Simulation summary

At the DFT (PBEsol) level, a two-dimensional structure of HfSnTeS3 (remark: doubtful) shows a work function Φ of 5.57 eV. At the DFT (PBEsol) level, a two-dimensional structure of SnTiS2Se2 shows a work function Φ of 5.84 eV. At the rev-vdW-DF2 level, a two-dimensional structure of SnSeTe (biaxially strained in plane by +1%) shows a work function Φ of 5.66 eV. According to DFT-LDA, a two-dimensional structure of NbSeTe (remark: doubtful) has a work function Φ of 5.33 eV. At the DFT (PBEsol) level, a two-dimensional structure of FeOCl (ferric oxychloride) (remark: not the ground state) shows a work function Φ of 6.30 eV. According to PBEsol+D3(BJ), a two-dimensional structure of Au3Ga3Se4Te2 (constrained to the In3Ga3Se4Te2 lattice) (remark: doubtful) has a work function Φ of 5.26 eV. At the WC level, a two-dimensional structure of VOCl (vanadium(III) oxide chloride) (biaxially strained in plane by +2.4%) shows a work function Φ of 5.42 eV. At the DFT (PBEsol) level, a two-dimensional structure of NbS2 (niobium disulphide) (in-plane uniaxial ε = +2%, ⊥ shortest lattice translation) shows a work function Φ of 5.35 eV. According to r2SCAN+rVV10, a two-dimensional structure of TaMoS2Se2 (ε_xx = +4%, other strain components zero, x ∥ shortest lattice vector) (remark: doubtful) has a work function Φ of 6.03 eV. At the r2SCAN+SOC level, a sheet of MoReSe4 (+1% uniaxial strain along a shortest lattice vector, other dimensions held) shows a work function Φ of 4.39 eV. At the DFT-LDA level, a sheet of HfSn2Te6 (remark: doubtful) shows a work function Φ of 5.52 eV. According to DFT-LDA, a two-dimensional structure of WMo2ReS8 (ε_xx = +2%, other strain components zero, x ∥ shortest lattice vector) has a work function Φ of 4.45 eV. According to r2SCAN meta-GGA, a two-dimensional structure of ZrSiTe (zirconium silicon telluride) (+2% uniaxial strain along the shortest lattice vector) has a work function Φ of 4.88 eV. At the PBEsol+D3(BJ) level, a two-dimensional structure of AgSbGa2S5 (remark: doubtful) shows a work function Φ of 3.87 eV. At the rev-vdW-DF2 level, a two-dimensional structure of H2CoO2 (magnetic configuration: parallel) shows a work function Φ of 2.22 eV. According to WC, a two-dimensional structure of TaS2 (tantalum(IV) sulfide) has a work function Φ of 6.05 eV.